Crystal; Symmetry; Case; Theory; Result
Ga2BNAs2; P3m1, No. 156; -; DFT (r2SCAN); electronic DOS in a window of about ±0.4 eV centered on the Fermi energy 0.066 states/eV per atom
Ti4GaC2Se; P-6m2, No. 187; -; DFT (PBEsol); ΔE_f -1.00 eV atom⁻¹
C12H12Br2Cl2CuN2; P-1, No. 2; (001) biaxial strain, ε = -1.5%; HSE06+D3; largest single-site spin moment (m_max) 0.585 Bohr magnetons
HfZrNbSe6; P3m1, No. 156; -; LAK; computed VBM–CBM gap 0.00 eV
Ba3SrPb2O6; P-3m1; -; DFT-LDA; computed VBM–CBM gap 2.32 eV
ZnTlGaSe2Te2; C2, No. 5; -; DFT (PBEsol); lowest optical phonon frequency at Γ (imaginary shown as negative) 44.73 cm⁻¹
YPd6Sb; P4/mmm, No. 123; uniaxially strained by +2.4% along [001]; DFT (PBEsol); "electronic DOS in a window of about ±0.2 eV centered on the Fermi energy 0.369 states/eV per atom; strain energy per atom 3.889 meV per atom; longitudinal stress in uniaxial tension (+) or compression (−) 3.228 GPa"
InAlN2; P-3m1; -; DFT-LDA; average electron effective mass 0.21 m0
ScInGaAlAs4; Pm, No. 6; at p = 0.5 GPa; DFT (r2SCAN); directional harmonic mean hole mass ⟨1/m_h*⟩⁻¹ 0.187 m0
C4H12F4O2Se2Sn2; P-1, No. 2; uniaxially strained by -1.2% along [100]; r2SCAN+D3(BJ)-ATM; average electron effective mass 1.52 m0
AgCuSnTe3; P21/m, No. 11; +1.6% [100] uniaxial strain, lateral dimensions fixed; DFT (r2SCAN); "⟨d_NN⟩ 2.806 Å; shortest bond length from Sn to its first coordination sphere 2.994 Å; maximum distance from Sn to its first-shell neighbors 3.108 Å"
HfZrIr2Co2Pb2; P-4m2, No. 115; -; DFT (PBEsol); net magnetization 0.25 μB per atom